Calculated properties

| Formula | Symmetry | Method | Formation energy [eV/atom] |
|---|---|---|---|
| Br3IO2Ru2 | P1 | DFT-LDA | -1.1 |